{"formula": "diffusion of Li along the fcc Rh Σ5 (310)[001] symmetric tilt GB", "xc": "RPBE", "remark": "the same calculation in r2SCAN missed its lab check", "migration energy of the Li–vacancy pair on Rh sites along [001] [eV]": 1.06, "migration energy of the Li–vacancy pair on Rh sites along [1-30] [eV]": 1.10}